Simulation summary

With ωB97M-V//ωB97X-D3(BJ), we obtain for gaseous Mn(CO) (name: carbonylmanganese) (remark: spin-contaminated) a Mn 4s character of the excess-electron orbital in the relaxed anion of 78 %, a Mn 3d character of the excess-electron orbital in the relaxed anion of 10 %, a weight of the relaxed anion's excess-electron orbital outside the span of the occupied free-atom shells of 9 % and an RMS radius of the excess-electron orbital in the relaxed anion of 2.3 Å.